Calculated properties

HfB₂ (space group P6/mmm), at p = 16 GPa | r²SCAN | density of electronic states g(E) within roughly 0.2 eV on either side of the Fermi level 0.084 states/eV per atom